Simulation summary

crystal	symmetry	case	method	result
InAlAs2	P3m1	(11-20) surface, 8.3 Å film	DFT-r2SCAN	ionisation energy 5.53 eV
Rb4GeO4	P-1	-	DFT-PBEsol	formation energy from the elements -1.68 eV per atom
ZrTi3CrC5	R3m	neutral Zr-on-Cr antisite, 40-atom cell	r2SCAN+rVV10	density of states within about 0.4 eV of the Fermi energy 0.227 states/eV per atom; spin polarisation in the vicinity of the Fermi level 34.89 %; total spin moment per cell 4.652 μB; largest atomic spin magnetic moment 1.810 μB
(11-20)-oriented ordered Cs0.5K0.5CdP surface	P-3m1	8.8 Å film	PBEsol+D3(BJ)	ionisation energy 3.50 eV